DFT results

r²SCAN ΔSCF gives amorphous indium gallium oxide with an atomic In:Ga ratio of 1:5 (defect-free, quenched sample 7) (remark: such values missed their lab check; a learned potential made the glass) a shift in the average binding-energy separation (O 1s minus In 3d) with respect to crystalline In2O3 of 0.11 eV and a shift of the average ΔBE (O 1s − Ga 2p) from its value in crystalline β-Ga2O3 of -0.18 eV. HSE06 ΔSCF on r²SCAN geometries gives amorphous indium zinc oxide with an atomic In:Zn ratio of 1:2 (defect-free, quenched sample 4) (remark: such values missed their lab check; a learned potential made the glass) a shift in the average binding-energy separation (O 1s minus In 3d) with respect to crystalline In2O3 of -0.14 eV and a shift in the average binding-energy separation (O 1s minus Zn 2p) with respect to crystalline ZnO of -0.41 eV.